| formula | symmetry | system | method | remark | result |
|---|---|---|---|---|---|
| 8-cation-layer free-standing (111) slab of cubic P4̄3m ZrO₂ | - | bare, held to its symmetry | r²SCAN+rVV10 | not checked against measurements; keeps its phase only while its symmetry is held | ECoN in cation layer 7 (numbered from the side with the higher vacuum level) 7.4; ECoN in cation layer 8 (numbered from the side with the higher vacuum level) 6.4 |
| gas-phase reaction Zn(OEt)2 + H2S → Zn(OEt)(SH) + EtOH | - | - | PBE0-D3(BJ) | not checked against measurements | reaction enthalpy at 298 K -63.6 kJ mol⁻¹; ΔrS(298 K, 1 bar) 31 J/(mol K) |
| a-HfO₂, initial OH density 6.7 nm⁻², OH → F exchange 3.3 nm⁻² | - | 1.20 nm² cell | r²SCAN+rVV10 | a rebuilt layer, which a real surface needn't reach; from a provisional projection; one patch of a glass that a learned potential made | mean F-Hf ICOHP for added F bonded to 1 Hf -6.49 eV; ICOBI bond index of the F–Hf bonds, averaged over added F with Hf coordination number 1 0.73 |
| Cu₂ScAl | Fm3̄m, No. 225 | - | HSE | not checked against measurements | ballistic conductance per unit area across the (001) plane 0.529 ×10¹⁵ S/m²; ballistic conductance per unit area across the (110) plane 0.552 ×10¹⁵ S/m²; ballistic conductance per unit area across the (111) plane 0.588 ×10¹⁵ S/m²; mean ballistic G/A, averaged over all planes 0.560 ×10¹⁵ S/m² |